orthorhombic TiNiPtCu (Pmmm), at 6 GPa | OFR2 | electronic density of states near the Fermi level (within about 0.2 eV) 1.044 states/eV per atom | average vF 2.129 10⁵ m/s
orthorhombic Ti₃Pd₂PtGe₂Si (Amm2), +1% uniaxial strain along [001] | OFR2 | electronic density of states near the Fermi level (within about 0.2 eV) 0.518 states/eV per atom
rhombohedral In₃AlP₄ (R3̄m) | LDA (remark: doubtful) | electronic density of states near the Fermi level (within about 0.2 eV) 0.495 states/eV per atom
trigonal Mn₂Ga₃ (P3̄m1), -3.6% biaxial strain in the (0001) plane | GGA-PBEsol | electronic density of states near the Fermi level (within about 0.2 eV) 0.616 states/eV per atom | spin polarisation of the electronic states near the Fermi level 24.21 % | maximum local spin moment 1.596 μ_B | strain energy 41.33 meV per atom | avg. in-plane stress (+ = tension) -13.76 GPa
tetragonal Co₂PtGeSi₂ (P4/mmm) | MS0 | electronic density of states near the Fermi level (within about 0.2 eV) 0.559 states/eV per atom
SnZr2Se3Te2S (Cm) | HSE06+D3(BJ) | electronic density of states near the Fermi level (within about 0.2 eV) 0.151 states/eV per atom
Cu3InO6 (Cmmm) | GGA-PBEsol | electronic density of states near the Fermi level (within about 0.2 eV) 0.699 states/eV per atom | spin polarisation of the electronic states near the Fermi level 1.96 % | maximum local spin moment 0.185 μ_B
SrMg2AgSi (I4mm) | PBEsol+D3(BJ) | electronic density of states near the Fermi level (within about 0.2 eV) 0.406 states/eV per atom
Sr4Sn3Si (Pmm2) | GGA-PBEsol | electronic density of states near the Fermi level (within about 0.2 eV) 0.448 states/eV per atom
tetragonal CdIn₈ (I4/mmm), at 2 GPa | GGA-PBEsol | electronic density of states near the Fermi level (within about 0.2 eV) 0.412 states/eV per atom
NbRu2Ni (P4/mmm), -2.4% biaxial strain in the (100) plane | r²SCAN | electronic density of states near the Fermi level (within about 0.2 eV) 0.776 states/eV per atom | average vF 4.526 10⁵ m/s | strain energy 22.73 meV per atom | avg. in-plane stress (+ = tension) -11.20 GPa
monoclinic Ca₂RuNbO₆ (C2/m) | MS-PBEl | electronic density of states near the Fermi level (within about 0.2 eV) 0.208 states/eV per atom | spin polarisation of the electronic states near the Fermi level -93.07 % | maximum local spin moment 0.803 μ_B
orthorhombic MnAl₂Ge (Cmcm) | GGA-PBEsol | electronic density of states near the Fermi level (within about 0.2 eV) 0.465 states/eV per atom | spin polarisation of the electronic states near the Fermi level -42.48 % | maximum local spin moment 0.426 μ_B
tetragonal CrZrNbN₃ (I4mm) | LDA | electronic density of states near the Fermi level (within about 0.2 eV) 0.439 states/eV per atom | spin polarisation of the electronic states near the Fermi level -0.76 % | maximum local spin moment 1.925 μ_B | E_MCA (positive: easy axis, negative: easy plane) 0.000 meV per atom | Ku 0.004 MJ/m³ | orbital magnetic moment of the most magnetic element -0.027 μ_B
cubic HfScIr₂ (Fm3̄m) | AM05 | electronic density of states near the Fermi level (within about 0.2 eV) 0.776 states/eV per atom | average vF 4.931 10⁵ m/s
orthorhombic Al₃As₂Sb (Immm) | HSE | electronic density of states near the Fermi level (within about 0.2 eV) 0.233 states/eV per atom | G_VRH 40.93 GPa | E_Hill 105.1 GPa | Poisson's ratio νH in the Hill approximation 0.284 | speed of sound (longitudinal, polycrystalline) 5.249 km/s | speed of sound (shear waves, polycrystal) 2.883 km/s
tetragonal ZrPt₂In₅ (I4/mmm), on the lattice of ZrNi2In5 | r²SCAN | electronic density of states near the Fermi level (within about 0.2 eV) 0.204 states/eV per atom
orthorhombic Co₄Ni (Immm) | MS-B86bl | electronic density of states near the Fermi level (within about 0.2 eV) 0.865 states/eV per atom | spin polarisation of the electronic states near the Fermi level -68.64 % | maximum local spin moment 1.846 μ_B
BiGaAs2 (R3m) | LDA | electronic density of states near the Fermi level (within about 0.2 eV) 0.281 states/eV per atom | average vF 5.095 10⁵ m/s
trigonal SnGe₂STe₂ (P3̄m1), at 2 GPa | GGA-PBEsol (remark: doubtful) | electronic density of states near the Fermi level (within about 0.2 eV) 0.050 states/eV per atom
tetragonal V₂Pd₃ (I4/mmm), +1.5% uniaxial strain along [110] | GGA-PBEsol | electronic density of states near the Fermi level (within about 0.2 eV) 0.997 states/eV per atom | strain energy 1.232 meV per atom | σ (uniaxial, tension positive) 2.071 GPa
A15 Nb₃Sn (Pm3̄n), +1.6% uniaxial strain along [001] | HISS | electronic density of states near the Fermi level (within about 0.2 eV) 0.840 states/eV per atom | strain energy -2.966 meV per atom | σ (uniaxial, tension positive) 1.052 GPa
monoclinic InCu₂SnBi (C2/m) | r²SCAN | electronic density of states near the Fermi level (within about 0.2 eV) 0.338 states/eV per atom
tetragonal FePt₂Rh (I4̄m2) | GGA-PBEsol | electronic density of states near the Fermi level (within about 0.2 eV) 1.250 states/eV per atom | average vF 2.672 10⁵ m/s | spin polarisation of the electronic states near the Fermi level 4.07 % | maximum local spin moment 2.979 μ_B | E_MCA (positive: easy axis, negative: easy plane) -0.832 meV per atom | Ku -9.595 MJ/m³
cubic CdPd₂Zn (Fm3̄m) | GGA-PBEsol | electronic density of states near the Fermi level (within about 0.2 eV) 0.409 states/eV per atom | average vF 7.806 10⁵ m/s | c11 138.3 GPa | c12 154.3 GPa | c44 62.48 GPa
tetragonal La₂MnIr₄As₃ (P4̄m2) | LDA (remark: not the ground state) | electronic density of states near the Fermi level (within about 0.2 eV) 0.555 states/eV per atom | spin polarisation of the electronic states near the Fermi level 12.53 % | maximum local spin moment 2.000 μ_B
cubic Zr₆CuSn (Pm3̄) | AM05 | electronic density of states near the Fermi level (within about 0.2 eV) 0.689 states/eV per atom
monoclinic NbZrW₂C₄ (P2/m) | HSE | electronic density of states near the Fermi level (within about 0.2 eV) 0.277 states/eV per atom
YRh2GaPb (P4/nmm) | r²SCAN | electronic density of states near the Fermi level (within about 0.2 eV) 0.629 states/eV per atom
tetragonal WCo₂Cu (I4/mmm) | HSE12s | electronic density of states near the Fermi level (within about 0.2 eV) 0.401 states/eV per atom | average vF 5.425 10⁵ m/s
Al5PtNi2 (I4/mmm) | rev-vdW-DF2 | electronic density of states near the Fermi level (within about 0.2 eV) 0.268 states/eV per atom
tetragonal BaAgGa₃ (I4mm) | r²SCAN | electronic density of states near the Fermi level (within about 0.2 eV) 0.399 states/eV per atom